Experiment gives Zr0.5Ti0.5O2 (orthorhombic, Pbcn) a density of 5.15 g/cm³ (theoretical density from unit cell). At the r2SCAN+rVV10 level, ordered Zr0.5Ti0.5O2 (P2/c, monoclinic) shows a mass density of 4.40 g/cc, an E_hull (compound itself excluded from the hull) of 72 meV per atom and an atomisation energy per atom of 7.24 eV per atom.

According to r2SCAN+rVV10, K2SnCl4 (Cc, monoclinic) has a mass density of 2.86 g/cc, an E_hull (compound itself excluded from the hull) of 0 meV per atom and an atomisation energy per atom of 3.36 eV per atom.

At the r2SCAN level, Hf2Al4C5 (R-3m, rhombohedral) shows a mass density of 6.71 g/cc, an E_hull (compound itself excluded from the hull) of 19 meV per atom, an atomisation energy per atom of 6.45 eV per atom and a density of states at the Fermi level of 0.16 per eV per atom.

According to r2SCAN, CeCmO4 (P4/mmm, tetragonal) has a mass density of 9.44 g/cc, an E_hull (compound itself excluded from the hull) of 9 meV per atom and an atomisation energy per atom of 6.55 eV per atom.